Calculated properties

crystal; symmetry; functional; remark; mixing enthalpy with respect to Pmmm TiMoAg3Al3 and Pmmm TiWAg3Al3 [meV atom⁻¹]
Ti2MoWAg6Al6; Fmmm; AM05; doubtful: it includes the strain energy of another functional's geometry; -0.424